Computed values

formula	space group	system	method	remark	result
clean ruthenium (0001) surface	-	diethyl disulfide adsorbed, in-plane cell area 1.01 nm²	transition-state theory on rev-vdW-DF2//r2SCAN+rVV10	this method missed its lab check on desorption	Arrhenius activation energy of molecular desorption (250 °C) 0.63 eV; log10 of the rate constant of molecular desorption in s⁻¹ (150 °C) 9.2; log10 of the rate constant of molecular desorption in s⁻¹ (250 °C) 10.7; log10 of the rate constant of molecular desorption in s⁻¹ (350 °C) 11.6; log10 of the rate constant of molecular desorption in s⁻¹ (450 °C) 12.3
an O vacancy in amorphous In-Ga oxide (In:Ga = 1:1)	-	180-atom sample no. 5	HSE06 (relaxed in HSE06) + transition-state theory with r2SCAN prefactors	a learned potential made the glass; not checked against measurements	activation energy of the defect's diffusivity (charge +2, 100 to 400 °C) 0.93 eV; log10 of the diffusivity's Arrhenius prefactor in cm²/s (charge +2, 100 to 400 °C) -2.0
the reaction Al(CH3)Cl* → Al(CH3)* + Cl* on Al/Sc-terminated Al3Sc(111)	-	-	rev-vdW-DF2	this method puts whole depositions too far uphill	reaction energy (each species adsorbed separately) 0.03 eV
non-crystalline Ga-Zn oxide of metal composition Ga:Zn = 1:2	-	O atom (bonded to 4 Zn at 1.94 to 2.00 Å) (the lower in coupling of 2 such), defect-free, melt-quenched sample 2	r2SCAN with semicore states	such values missed their lab check; a learned potential made the glass	quadrupole coupling C_Q of ¹⁷O -2.22 MHz
non-crystalline Ta<sub>2</sub>O<sub>5</sub> with 4.7 surface OH groups per square nanometer	-	reaction [C4H9S]* + Hf(NMe2)4 → NMe2* + [C4H9S]Hf(NMe2)3 (Hf(NMe2)4 = tetrakis(dimethylamido)hafnium) at a full inhibitor layer of butanethiol (bound by BuSH + OH* → C4H9S* + H2O; 3.1 per nm²), 1.27 nm² periodic slab, gas held at 10 Pa	transition-state theory on HSE06-D3(BJ)//r2SCAN+rVV10	not checked against measurements; no saddle was found; one patch of a glass that a learned potential made; the products lie above the transition state; the slab has a lower form; with estimated vibrations	log10 of the reaction probability per collision (250 °C) -0.6
clean molybdenum (110) surface	-	TaCl5 adsorbed on a full inhibitor layer of butanethiol (bound by BuSH → C4H9S* + ½ H2; 5.9 per nm²), less one molecule per cell,, in-plane cell area 1.54 nm²	transition-state theory on rev-vdW-DF2//r2SCAN+rVV10	not checked against measurements; its electronic state is in doubt; the adsorbed precursor is ionized, so this holds only at about one per cell; with estimated vibrations	Arrhenius activation energy of molecular desorption (400 °C) 0.49 eV; log10 of the rate constant of molecular desorption in s⁻¹ (250 °C) 12.0; log10 of the rate constant of molecular desorption in s⁻¹ (400 °C) 13.0
dysprosium-doped Hf<sub>0.5</sub>Zr<sub>0.5</sub>O<sub>2</sub>, antipolar orthorhombic phase (Pbca), 6.25% of cation sites doped, 1.56% of oxygen sites vacant as compensation	-	zero external stress, random alloy modelled by one Hf<sub>15</sub>Zr<sub>15</sub>Dy<sub>2</sub>O<sub>63</sub> SQS	r2SCAN+rVV10	-	effective coordination number of Dy 6.4; mean bond length of Dy 2.267 Å; effective coordination number of Hf 6.8; mean bond length of Hf 2.133 Å; effective coordination number of Zr 6.7; mean bond length of Zr 2.146 Å
the gas-phase dissociation Co(CO)2⁻ → Co(CO)⁻ + CO	-	-	ωB97M-V//ωB97X-D3(BJ)	not checked against measurements; the double hybrid and the other functionals disagree; a ground state's spin is unsure; spin-contaminated	dissociation energy at 0 K 1.67 eV
interstitial H in amorphous In-Ga-Zn-O with an In:Ga:Zn atomic ratio of 1:1:2	-	162-atom supercell, sample 5	r2SCAN meta-GGA	a learned potential made the glass; the activation energy is too high, to judge by measurements	long-range migration barrier from the deepest site (charge +1) 1.27 eV
phosphosilicate glass with one P to eight Si (modelled as Si32P4O74)	-	reaction P-O + HF → P-F + H-O of one molecule with one P-O bond, at one 1.58 Å bond picked for a low transition state, with the attacked P bonded to 4 O, and the leaving O to 2 P at an angle of 132° to the bond	PBE0-D3(BJ) on r2SCAN+rVV10 geometries	the glass is a bond-switching model; the molecule is no longer intact at the start	theoretical gap of the cell at Γ (with the molecule beside it, before it reacts) 7.66 eV
wurtzite-type AlN with scandium substituted on 27.1% of the cation sites	-	zero stress, one Al<sub>35</sub>Sc<sub>13</sub>N<sub>48</sub> special quasirandom structure (SQS), single-domain	GGA-PBEsol	-	piezoelectric constant e33 2.37 C/m²; piezoelectric constant e31 -0.74 C/m²; piezoelectric constant e15 -0.27 C/m²; piezoelectric constant e31,f of a clamped film -2.15 C/m²
rock-salt yttrium antimonide	Fm-3m, cubic	-	PBEsol + Boltzmann transport with electron-phonon scattering	the same calculation in r2SCAN missed its lab check; without dispersion, so weakly bound layers or chains may lie too far apart	phonon-limited resistivity at 295 K 18.0 μΩ cm; electron mean free path at 295 K, as ρλ over the phonon-limited resistivity 27.6 nm
bare W(110)	-	S atom (bonded to 3 W of the surface) of reacted thiophene (split into C4H4 (on W) and S (on W)), coverage 0.88 per nm²	r2SCAN ΔSCF on r2SCAN+rVV10 geometries	its lab check passed, but had no case like this; other products may be lower	core-level S 2p3/2 binding energy (from the Fermi level, calibrated to one measured line) 161.62 eV
the reaction cyclo[CH(O)CHCH2CH2CHCH]* + O* → cyclo[CH(O)CHCH2CHCHCH]* + OH* on Ir(211)	-	-	rev-vdW-DF2	-	C-H distance in the transition state (breaking bond) 1.35 Å; H-O distance in the transition state (forming bond) 1.35 Å; magnitude of the transition state's imaginary frequency (rigid slab) 1262 cm-1; net Bader charge on the adsorbate in the transition state -1.12 e; zero-point correction to the forward barrier -0.16 eV
clean NiAl(110) surface	-	O atom (bonded to N, and to Al of the surface) of intact adsorbed NO, θ = 1.08 nm⁻²	r2SCAN+rVV10	-	bond length O-N 1.42 Å; bond length O-Al (to the surface) 1.84 Å; height above the adsorbate-free surface's top heavy atom 1.5 Å
decomposition of adsorbed CH<sub>3</sub>C(O)NCH to adsorbed CH<sub>3</sub>C(O)N and adsorbed CH on the Ni(111) surface	-	-	RPBE//rev-vdW-DF2	not checked against measurements	reaction energy (each species adsorbed separately) -0.42 eV